DFT results

Crystal & Space group & System & Theory & Remark & Result \\
\hline
zinc-blende GaAs & F-43m & As on Ga's site next to a vacancy of Ga, charge 0, spin 1/2, about C1 symmetry, nucleus: As with 4 Ga at 2.45 to 2.47 Å, 4.05 Å from the atom with the most spin & DFT-HSE06 & probably depends on the cell's size; the isotropic part lacks core polarization; in a test radical the isotropic part was over 25% off the all-electron value & arsenic-75 hyperfine tensor eigenvalue with the smallest absolute value 3.59 MHz; arsenic-75 hyperfine tensor eigenvalue with the middle absolute value 4.22 MHz; largest-magnitude principal value of the ⁷⁵As hyperfine tensor 52.2 MHz \\
amorphous InGaZnO4 of low density (5.53 g/cm³) & - & O atom (bonded to 2 In and 1 Ga; 3.67 Å from the defect) at interstitial H (charge -1; as H on metal; nearest metals Ga at 1.5 Å, Ga at 2.7 Å, Ga at 2.8 Å, Ga at 3.2 Å and Zn at 3.3 Å) & DFT-r2SCAN & not checked against measurements; a learned potential made the glass; usually not the lowest form at this charge; includes a lasting rearrangement of the glass; without the cell's charged background, about 0.2 eV higher per unit of positive charge; with the core hole its sign may differ & O 1s BE shift (initial state only) vs. mean O BE of the defect-free film -0.02 eV; O 1s BE shift (initial state only, same atom, defective minus pristine) -0.35 eV \\